Calculated properties

formula  space group  case  theory  remark  result
SrCaMgP2  Cmc21  (0 0 1)-oriented surface  DFT-r2SCAN  may be polar  surface energy γ 0.8 J m-2
RbInTe2  I4/mcm  -  G0W0 with the Wannier-Mott model (from r2SCAN)  estimated for the indirect exciton, with the direct one at 2.53 eV, and with the binding by the Wannier-Mott model  calculated optical band gap (G0W0-BSE) 2.25 eV
V2GaN  P63/mmc  spin polarisation off  DFT-r2SCAN  -  formation energy -0.9 eV atom⁻¹
NdTiGe  P4/nmm  (0 0 1)-oriented surface  DFT-r2SCAN  -  surface energy γ 0.6 J m-2
NbMoO4  Cmmm  -  PBEsol+DMFT at 600 K  -  magnetic-ion character at the poorer band edge in DMFT, set to 0 if gapless or if a wide band determines the gap 11 %
YMn2Co4Ge6  Cmmm  -  DFT-r2SCAN  -  shear modulus μ 79 GPa; elastic modulus 196 GPa
Ba2GeSe  Cmcm  -  r2SCAN+rVV10  -  bulk modulus K 35 GPa
ZrPt8  I4/mmm  (1 1 0)-oriented surface  DFT-r2SCAN  -  surface energy γ 1.9 J m-2